Computed values

According to LC-ωPBE-D3(BJ)/SMD//B3LYP-D4 with no outer waters, the aqueous equilibrium [MoF(H2O)5]²⁺ + F⁻ ⇌ [MoF2(H2O)4]⁺ + H2O (remark: the same calculation in ωB97M-V/SMD missed its lab check; the method's mean absolute error on like measurements is 8.8 log units) has a log10 of the complex formation constant at 25 °C of 18.2.